* ZrO2 in the polar orthorhombic Pca2_1 phase, biaxially strained (+1%) (011) film, monodomain state, direction 1 the long axis and direction 3 the polar axis, with P measured from fluorite: DFT (LDA) (remark: not checked against measurements) elastic modulus C44 86 GPa, elastic modulus C55 88 GPa, elastic modulus C66 126 GPa
* HfO2:Ca (Pca2₁, 3.12% cation-site substitution, 1.56% of O sites vacant for charge balance), Hf31CaO63 SQS (one configuration), (001) film, in-plane strain -1% biaxial, single domain, long axis labelled 1, polarization axis labelled 3 with its sense taken from the fluorite parent: DFT-PBEsol (remark: not checked against measurements) elastic modulus C44 88 GPa, elastic modulus C55 90 GPa, elastic modulus C66 129 GPa